Simulation summary

We ran HSE06 on orthorhombic KAgF₂ (space group Pmma, no. 51) (remark: doubtful: the cell and its end members may not have kept one structure) and found that its energy of mixing ΔE_mix (reference states: AgF and KF, both in space group P63/mmc) is 24.05 meV atom⁻¹.